Computed values

With HSE06 hybrid DFT, we obtain for Ru₅TiSi₄ (space group P4/mmm, #123) a DOS within ~0.2 eV of E_F of 0.087 states/eV per atom, a Hill shear modulus of 112.6 GPa, an E_Hill of 298.0 GPa, a C11 of 542.0 GPa, a C12 of 145.2 GPa and a C13 of 146.8 GPa.

Calculations on InSr₂NaI₄Br₂ (space group P1, #1) with r²SCAN+D3(BJ)-ATM yield an orientationally averaged electronic relative permittivity ε_r,∞ of 3.456 and a n_∞ (orientational average) of 1.859.